DFT results

[DFT (r2SCAN)] Sr2Zn2Sb2O [P63/mmc], B substituting for Zn, 1 in 12: a = 4.456 Å, unit-cell edge length c = 19.57 Å, average distance from the impurity site to its closest neighbour = 1.335 Å, ΔV_atom/V_atom = -0.574 %
[hybrid DFT (HSE06)] hexagonal tungsten monocarbide [No. 187], substitutional Lu on the W site, sublattice concentration 1/18: ΔE_sub = 3.82 eV
[r2SCAN+SOC] ordered LaPtSb0.5P0.5 [No. 156] (remark: doubtful: it includes the strain energy of another functional's geometry): formation energy per atom = -1.37 eV atom⁻¹
[DFT (r2SCAN)] HfTiNiSi2 [I-4m2], (100) surface, 3.8 Å film: CBM depth below vacuum = 3.31 eV
[DFT-PBEsol] Ca3Pt2Rh2Ge4 [Immm], neutral Pt vacancy, 33-atom cell, from the pure elements: E_form = 1.87 eV
[r2SCAN+SOC] Hf2Mo3Si4 [P21/c], (010) surface, 6.7 Å film: workfunction = 3.80 eV
[DFT (r2SCAN)] Ba4SbAsH2 [Imma]: formation energy per atom = -1.08 eV atom⁻¹
[DFT (r2SCAN)] NbWMo2 [Immm]: a = 3.189 Å, length of lattice vector b = 4.529 Å, unit-cell edge length c = 8.988 Å, density = 11.99 g/cm^3, ⟨dNN⟩ = 2.745 Å, shortest interatomic distance = 2.737 Å
[hybrid DFT (HSE06)] MgScNi(001) surface [No. 63], slab thickness = 5.7 Å: calculated energy gap = 0.00 eV
[DFT (r2SCAN)] Ni3Cu3Al2 [No. 156], substitutional Sn on the Al site (next to 6 Al and 6 Cu), dopant: Sn, 12.5%: electronic density of states near the Fermi level (within about 0.4 eV) = 0.614 states/eV per atom, spin polarisation of the electronic states near the Fermi level = -44.97 %, total spin magnetic moment of the cell = 6.761 Bohr magnetons, largest on-site spin moment = 0.790 Bohr magnetons
[DFT (r2SCAN)] Mn2HfWO8 [No. 65], substitutional S on the O site (next to 2 Mn and 1 W), sublattice concentration 1/16 (remark: not the ground state; doubtful: it includes the strain energy of another functional's geometry): ΔE_sub = 3.66 eV
[DFT (r2SCAN)] LaHf2Ir2 [No. 139]: electronic density of states near the Fermi level (within about 0.4 eV) = 0.779 states/eV per atom